cubic indium phosphide (No. 216), P-on-In antisite defect (P_In), charge 0, C3v symmetry, local vibrational mode: the 3rd highest of 6, mostly of atoms other than the defect's P, in a phonon gap
functional: PBEsol at r2SCAN's lattice
remark: its lab check passed, but had no case like this
harmonic vibrational frequency (64-site supercell, single k-point): 269 cm-1

Hf0.5Zr0.5O2 in the monoclinic P21/c phase, Sc substituting on 6.25% of cation sites and H on 3.12% of anion sites, no applied stress, one SQS realization with cell contents Hf15Zr15Sc2O62H2
functional: DFT-LDA
remark: not checked against measurements
calculated energy gap (counting any defect levels): 3.81 eV

amorphous Ga-Zn oxide (Ga:Zn = 1:2), Ga atom (bonded to 5 O; 3.33 Å from the defect) at an O vacancy holding one H (charge -1; as H on metal; the missing O was bonded to 4 Zn; nearest metals Zn at 1.7 Å, Zn at 2.0 Å, Zn at 2.3 Å, Zn at 2.7 Å and Zn at 3.3 Å)
functional: LAK on r2SCAN geometries
remark: such values missed their lab check; a learned potential made the glass; it may ionize in a larger cell; metals trap two of the electrons, and in HSE06 such forms are almost never as stable as charge +1; includes a lasting rearrangement of the glass; the sign means little, as η is near 1
quadrupole interaction constant C_Q of the ⁷¹Ga nucleus: 24.6 MHz

alpha-quartz silica (No. 154), Li-Al pair (Li_i–Al_Si), charge -1, spin 1/2, about C1 symmetry, nucleus: O with 2 Si at 1.60 to 1.63 Å, 3.34 Å from the atom with the most spin
functional: DD-PBE0 on HSE06 geometries
remark: this charge is never the stable one
isotropic hyperfine parameter a for ¹⁷O: -96.0 MHz
¹⁷O dipolar hyperfine coupling T (A∥ = a_iso + 2T): -4.76 MHz
¹⁷O CQ: -5.98 MHz
spin-up minus spin-down electron count in the atom's Voronoi cell: 0.064 electrons